orthorhombic BaLa$_{2}$Se$_{4}$ [Cmcm]; r²SCAN+rVV10; energy above hull 39 meV/atom; cohesive energy 5.41 eV/atom; density 5.35 g/cm³
tetragonal Cs$_{2}$Li$_{2}$SeTe [P4mm]; r²SCAN + SOC; valence spin splitting 0.00 meV; conduction spin splitting 0.00 meV
orthorhombic CO$_{5}$Pb$_{3}$ [Pnma]; r²SCAN+rVV10 shifted to the HSE06 gap; onset of direct absorption at 1 per μm 3.71 eV; theoretical onset above band gap 0.19 eV; onset of direct absorption at 10 per μm 4.08 eV; direct absorption at 589 nm 0.00 per μm; efficiency of an ideal solar cell 0.5 μm thick by direct absorption 0.5 %
Hf5Ir3 [P6122]; r2SCAN; electrons per atom (filled shells, Hf 5d) 3.0; band centre from the Fermi level (filled shells, Hf 5d) -2.61 eV; electrons per atom (filled shells, Ir 5d) 7.9; band centre from the Fermi level (filled shells, Ir 5d) -3.40 eV
orthorhombic RhSZr$_{3}$ [Cmcm]; r2SCAN; field gradient Vzz (Rh) 12.3 ×10²¹ V/m²; field gradient's asymmetry (Rh) 0.76; field gradient Vzz (S) 0.90 ×10²¹ V/m²; field gradient's asymmetry (S) 0.37; quadrupole coupling size (S) 1.52 MHz; highest NQR line (S) 0.775 MHz
CdI2-type I$_{2}$Mn; r²SCAN+U+rVV10; mean Bader basin volume (Mn) 13.6 Å³; mean Bader basin volume (I) 44.0 Å³
monoclinic In$_{3}$Sc$_{2}$Se$_{6}$Y [C2/m]; r²SCAN+rVV10 shifted to the HSE06 gap; refractive index at 589 nm (along a) 3.59; refractive index at 589 nm (along b) 3.60; refractive index at 589 nm (perpendicular to the ab plane) 4.19
monoclinic DyO$_{4}$Ta [C2/c]; r2SCAN; electrons per atom (filled shells, Dy 5d) 1.1; band centre from the valence band top (filled shells, Dy 5d) -2.91 eV; electrons per atom (filled shells, Ta 5d) 2.4; band centre from the valence band top (filled shells, Ta 5d) -3.46 eV; electrons per atom (filled shells, O 2p) 4.9; band centre from the valence band top (filled shells, O 2p) -2.16 eV
trigonal AgCu$_{2}$Pt$_{3}$ [P$\bar{3}$m1]; r2SCAN; states at Fermi level with spin-orbit coupling 0.40 per eV per atom
orthorhombic Br$_{4}$Cs$_{3}$Rb [Cmmm]; r²SCAN+rVV10; mean Bader basin volume (Cs) 40.7 Å³; mean Bader basin volume (Rb) 30.9 Å³; mean Bader basin volume (Br) 48.8 Å³
orthorhombic AlAuNb$_{4}$ [Cmmm]; r2SCAN; states at Fermi level with spin-orbit coupling 0.74 per eV per atom
tetragonal MgNi$_{4}$Sc$_{5}$ [P4/mmm]; r2SCAN; nearest neighbours (Sc–Ni) 2.69 Å; nearest neighbours (Mg–Mg) 3.15 Å
rhombohedral NaO$_{6}$PtSr$_{3}$ [R$\bar{3}$c]; r2SCAN; resistivity times mean free path along worst axis 66.6 ×10⁻¹⁶ Ω m²; spin polarisation of current -99 %
monoclinic FH$_{3}$KO$_{3}$P [P2$_{1}$/c]; r2SCAN; bulk over shear modulus 1.96; longitudinal sound speed 3.54 km/s; transverse sound speed 1.95 km/s; mean sound speed 2.17 km/s; Debye temperature 280 K; minimum lattice thermal conductivity 0.78 W/(m K)
TmSeO3F [P21/c]; r2SCAN; hole mass (at 12° from the normal to the ab plane) 1.4 m_e; hole mass (along b) 6.9 m_e; hole mass (at 12° from a) 10 m_e
monoclinic Br$_{8}$KPuSr$_{2}$ [P2/m]; r²SCAN+rVV10; electron density of states mass 12 m_e; effective density of conduction states at 300 K 1.1e+21 per cm³; distance to the next conduction band of its spin 0.03 eV; distance to the conduction bottom of the other spin 1.68 eV; hole density of states mass 19 m_e; effective density of valence states at 300 K 2e+21 per cm³
Cs2KYbBr6 [Fm-3m]; r²SCAN+rVV10; mean Bader charge (Cs) 0.89 e; mean Bader charge (K) 0.82 e; mean Bader charge (Yb) 1.95 e; mean Bader charge (Br) -0.76 e
trigonal As$_{2}$CaCePt$_{2}$ [P$\bar{3}$m1]; r2SCAN; resistivity times mean free path along worst axis 81.1 ×10⁻¹⁶ Ω m²; spin polarisation of current -27 %
monoclinic Au$_{7}$Sn [C2/m]; r2SCAN; field gradient Vzz (Sn) 2.39 ×10²¹ V/m²; field gradient's asymmetry (Sn) 0.75
tetragonal Ge$_{2}$HfTaV$_{2}$ [P4mm]; r2SCAN; nearest neighbours (V–Ge) 2.57 Å; nearest neighbours (V–V) 2.57 Å; nearest neighbours (Ta–Ge) 2.68 Å; nearest neighbours (Hf–Ge) 2.69 Å
tetragonal BBaIr$_{2}$Zn$_{2}$ [P4/mmm]; r2SCAN; resistivity times mean free path along worst axis 20.0 ×10⁻¹⁶ Ω m²
tetragonal CuNa$_{2}$RbS$_{2}$ [I4/mmm]; r²SCAN+rVV10 shifted to the HSE06 gap; onset of direct absorption at 1 per μm 3.86 eV; theoretical onset above band gap 0.72 eV; onset of direct absorption at 10 per μm 4.49 eV; direct absorption at 589 nm 0.00 per μm; efficiency of an ideal solar cell 0.5 μm thick by direct absorption 0.3 %
monoclinic Cl$_{8}$Rb$_{2}$Zr [C2/m]; r²SCAN+rVV10; electron effective mass 2.00 electron masses
triclinic C$_{12}$H$_{12}$Cl$_{4}$N$_{2}$O$_{2}$U [P$\bar{1}$]; r²SCAN+rVV10; energy above hull 175 meV/atom; cohesive energy 5.00 eV/atom; density 2.44 g/cm³; formation energy with spin-orbit coupling -0.542 eV/atom
orthorhombic InMg$_{5}$Rh$_{6}$ [Immm]; r2SCAN; bulk modulus 136 GPa
tetragonal CoIr$_{2}$Rh$_{5}$ [I4/mmm]; r2SCAN; volume 13.6 Å³ per atom
Cs3BaPb2Br9 [P-3m1]; r²SCAN shifted to the HSE06 gap + SOC; refractive index at 589 nm (across c) 1.99; refractive index at 589 nm (along c) 2.00
FeNi2ZnC [P4/mmm]; r2SCAN; mean Bader basin volume (Fe) 10.6 Å³; mean Bader basin volume (Ni) 11.0 Å³; mean Bader basin volume (Zn) 12.5 Å³; mean Bader basin volume (C) 8.2 Å³
monoclinic Ca$_{2}$LaPt$_{2}$ [P2$_{1}$/m]; r2SCAN; reflectance (450 nm) 36 %; reflectance (550 nm) 43 %; reflectance (633 nm) 52 %; reflectance (650 nm) 53 %
C15H15F3N2O2S [P-1]; r²SCAN+rVV10; mean Bader charge (C) 0.36 e; mean Bader charge (H) 0.12 e; mean Bader charge (O) -1.20 e; mean Bader charge (N) -1.30 e; mean Bader charge (S) -0.06 e; mean Bader charge (F) -0.68 e
tetragonal GaIn$_{3}$Sc$_{4}$ [P4/mmm]; r2SCAN; nearest neighbours (Sc–Ga) 2.93 Å; nearest neighbours (Sc–In) 3.13 Å
orthorhombic Cu$_{3}$O$_{6}$Se [Cmcm]; r²SCAN+U; nearest neighbours (Se–O) 1.61 Å; nearest neighbours (Cu–O) 1.93 Å